Calculated properties

As₂GeLa₄ [I4̄2d, no. 122], In at the Ge position, substitution level 1/4; PET-MAD-S 1.6 (machine-learned potential); energy of substitution: 1.4 eV
(100)-oriented ordered InP₀.₂₅As₀.₇₅ surface [Pmn2₁, no. 31], film thickness 4.3 Å; HISS; calculated minimum direct band gap: 2.561 eV